Task: estimate the transition-state theory on rev-vdW-DF2//r²SCAN+rVV10 (no better than guessing on published processes) result for the initial uptake of Mo(CO)6 after the inhibitor 2,2,6,6-tetramethyl-3,5-heptanedione (enol) (100 Pa; a full layer wherever it stays) on uncovered W(110) vs. NH₂/NH-terminated amorphous Si₃N₄ (4.3 and 4.3 per nm² respectively) (precursor pressure at the surface 10 Pa) (remark: this method missed its lab check on sticking probabilities; first steps on ideal surfaces, not a film's selectivity; one patch of a glass that a learned potential made; the slab has a lower form; this approach missed its lab check on selectivity; uptake on W(110) is rough).
Answer: log10 of the uptake rate on W(110) over that on Si3N4 (150 °C) -4.1, log10 of the uptake rate on W(110) over that on Si3N4 (250 °C) -3.7 and log10 of the uptake rate on W(110) over that on Si3N4 (350 °C) -3.4